Compound & Functional & Remark & Result \\
\hline
surface oxygen on a monolayer Pt film on Ru(0001) after 30 × 10⁻⁶ Torr·s of O2 at 200 K & BEEF-vdW (VASP) & - & differential adsorption energy of atomic oxygen at the coverage reached -0.305 eV; average O adsorption energy -0.247 eV \\
Ga hopping along Si⁰-Si²⁺-O at a Si(001)/SiO2 interface, model A (entry 57: Si-Si 2.32 Å, Si-O-Si 148°) & DFT-HSE06 & - & E_f (relative to the atom in c-Si) 2.93 eV; energy difference for the hop (final minus initial) -0.193 eV; activation energy for migration 0.918 eV \\
In for Si in plane 4 (site 4, with 4 Si as neighbours) at a contact of amorphous Ti0.50Si0.50 on Si, sample 2 & r2SCAN (VASP, relaxed) & - & impurity segregation energy from the bulk -0.708 eV; change in electron Schottky barrier height 0.515 eV; change in volume relative to the undoped structure 6.85 Å^3 \\
O* on strained Al(111) (ε = +3%) & r2SCAN (our DFT code) & - & energy of adsorption of oxygen at 1/4 ML surface coverage -4.45 eV; ΔE_ads(O, 1/4 → 1/2 ML) -5.04 eV; change in surface work function upon adsorption of 1/4 ML 0.18 eV; perpendicular stretch frequency ν_⊥ of O adatoms at 1/4 ML 391 1/cm \\
oxygen on a monolayer of Al on Ag on Al(111) at +7% strain & PET-MAD (a learned potential) & - & energy of adsorption of oxygen at 1/4 ML surface coverage -5.27 eV; ΔE_ads(O, 1/4 → 1/2 ML) -5.91 eV; differential O adsorption energy from 1/2 to 1 ML -6.69 eV; perpendicular stretch frequency ν_⊥ of O adatoms at 1/4 ML 360 1/cm \\
O2 on a monolayer of W on Re(0001), with oxygen at 1/4 ML & HSE06 (our DFT code) & - & E_act (O2 diss.) 0.15 eV; E_ads(O2, dissociative) -8.88 eV; work function before O2 adsorption 5.04 eV \\
O hopping along Si²⁺-O-Si⁴⁺ at a Si(001)/SiO2 interface, model B (across 20: Si-O-Si 149°) with charge +1 & PET-MAD (a learned potential) & - & defect formation energy relative to the atom in c-Si and an equally charged host 4.70 eV; activation energy for migration 0.359 eV \\
S-decorated Ru (10-11) grain boundary (interstitial site 1 + tight substitutional site) & LDA (Quantum ESPRESSO, on a learned potential's structure) & - & grain boundary segregation energy per defect -1.14 eV; grain boundary energy (GBE) -2.16 J m⁻² \\
O/Ir(1 ML)/Au(111) (ε = -1%) & the mean of r2SCAN and BEEF-vdW & - & energy of adsorption of oxygen at 1/4 ML surface coverage -2.93 eV; ΔE_ads(O, 1/4 → 1/2 ML) -1.97 eV; differential O adsorption energy from 1/2 to 1 ML -1.46 eV; change in surface work function upon adsorption of 1/4 ML -0.03 eV; perpendicular stretch frequency ν_⊥ of O adatoms at 1/4 ML 300 1/cm; energy to exchange the top two layers with adsorbed oxygen 0.79 eV atom⁻¹ \\
As_Si impurity at film site 6 in wide sample 3 of the Si/a-Ti0.50Si0.50 interface (local coordination 7 Ti + 2 Si) & a tunnelling model on HSE06 with spin–orbit coupling & - & common logarithm of the specific contact resistance ρ_c in Ω·cm² -9.25 \\
O2 on Pt(1 ML)/Au(111) with 1/4 ML O* & PET-MAD (a learned potential) & - & E_act (O2 diss.) 0.00 eV; E_ads(O2, dissociative) -3.54 eV \\
B dopant occupying void site 2, surrounded by 1 Ti and 2 Ge atoms, in the film of amorphous-Ti0.50Ge0.50-on-Ge contact sample 1 & PET-MAD (a learned potential, unrelaxed) & - & impurity segregation energy from the bulk 1.24 eV \\
the insertion of SiH(CH3) into H3C-SiH3 & OrbMol (a learned potential, on PBE0 structures) & - & insertion TS energy relative to isolated reactants 37.89 kJ/mol; Δ_rE -213.94 kJ/mol; singlet–triplet gap of the inserting species 115.74 kJ/mol \\
O–Si(IV)–O migration pathway of silicon at the interface between (110)-oriented silicon and SiO2 (model D, around site 29, 158° and 144° Si–O–Si angles) & r2SCAN (CP2K, relaxed) & - & E_f (relative to the atom in c-Si) 4.43 eV; energy difference for the hop (final minus initial) -1.17 eV \\
O2 on Os(0001) precovered with 3/4 ML O & the mean of r2SCAN and BEEF-vdW & may be unconverged & work function before O2 adsorption 6.20 eV \\
a Σ19(116) grain boundary in Mo with O in hole 2 & LDA (SIESTA, on a learned potential's structure, single-ζ) & - & grain boundary specific resistivity 0.8763 fΩ m² \\
Σ5(210) boundary in copper modeled in a 3-fold cell with an interstitial carbon impurity at site 1 & PET-MAD (a learned potential, grain ang: 18, relaxed ang: 12) & - & grain boundary segregation energy per defect -0.727 eV; excess volume 0.382 angstrom \\
Si-site Ga at the junction of amorphous Ti0.50(Si,Ge)0.50 with Si0.5Ge0.5 (sample no. 10, layer 3, site no. 1, local environment: 2 Ge, 2 Si) & r2SCAN (VASP, relaxed) & - & impurity segregation energy from the bulk -0.374 eV; change in electron Schottky barrier height 0.347 eV; change in volume relative to the undoped structure -1.42 Å^3 \\
S hopping along Si⁴⁺-NH(for O)-Si⁴⁺ in amorphous SiO2, model A (across 31: Si-O-Si 142°) & r2SCAN (VASP, relaxed) & - & E_f (relative to the atom in c-Si) 0.641 eV; energy difference for the hop (final minus initial) -0.0963 eV \\
interfacial P migration along Si(III)-O-Si(III) in Si(001)/SiO2 (structure B, bridge 6, θ(Si-O-Si) = 137°) & DFT-HSE06 & - & E_f (relative to the atom in c-Si) 3.95 eV; energy difference for the hop (final minus initial) 0.285 eV; activation energy for migration 0.285 eV \\
O* on Re(0001) & RPA (GPAW) & - & energy of adsorption of oxygen at 1/4 ML surface coverage -3.80 eV; ΔE_ads(O, 1/4 → 1/2 ML) -3.77 eV \\
Ar jump along Si(0)–Si(III)–O at the thick SiO2/Si(001) interface (structure F, entry 7, with a Si–Si distance of 2.35 Å and a Si–O–Si angle of 131°) & HSE06 (VASP, on a learned potential's structure) & - & energy difference for the hop (final minus initial) -0.525 eV; activation energy for migration 0.0439 eV \\
silicon contacted by amorphous Ni0.50Si0.50 (sample 4) with Se in place of Si at site 2 of plane 2 (4 neighboring Si atoms) & r2SCAN (our DFT code, on VASP's structure) & - & impurity segregation energy from the bulk -1.48 eV; change in electron Schottky barrier height -0.553 eV \\
B jump along Si(1+)-Si(1+)-O at the SiO2/Si(110) interface (model A, entry 29: Si-Si distance 2.38 Å, Si-O-Si angle 143°) & HSE06 (CP2K, on relaxed structures) & - & energy difference for the hop (final minus initial) -0.0458 eV; activation energy for migration 1.18 eV \\